{"compound": "low-density non-crystalline InGaZnO4 (mass density 4.75 g/cm³)", "system": "Ga atom (bonded to 5 O at 1.87 to 2.04 Å), pristine, quenched model 1", "method": "DFT (r2SCAN)", "remark": "such values missed their lab check; a learned potential made the glass", "⁷¹Ga NMR quadrupolar coupling parameter C_Q [MHz]": 6.1, "η_Q": 0.72}